Q: What does HSE06 give for the Si-Cl pair (SiZr–ClO) in baddeleyite (ZrO2) (charge 0, spin 1/2, on the O site with 3 Zr at a mean 2.09 Å, about C1 symmetry, nucleus: Zr with 7 O at 2.05 to 2.31 Å, 3.3 Å from the atom with the most spin) (remark: hardly checked against measurements for such a metal; this charge is never the stable one; much of the isotropic part may be the PAW potential's error; the isotropic part is numerically unsure by about 3 MHz; the orbital term is left out, and may be large; the isotropic part lacks core polarization)?
A: The ⁹¹Zr isotropic hyperfine coupling constant is 8.93 MHz.